compound, symmetry, functional, result
monoclinic As2O3, "Pc, monoclinic", DD-RSH-CAM with spin-orbit coupling, theoretical DD-RSH-CAM Eg(min. direct) − Eg(fundamental) 0.23 eV
orthorhombic Nb3N5, "Cmcm, orthorhombic", r2SCAN meta-GGA, heat of formation -1.07 eV atom⁻¹
La2SiO4Te, Pbcm, DD-r2SCANH with spin-orbit coupling, theoretical energy gap 3.59 eV
Tc2Al, I4/mmm, r2SCAN meta-GGA, heat of formation -0.45 eV atom⁻¹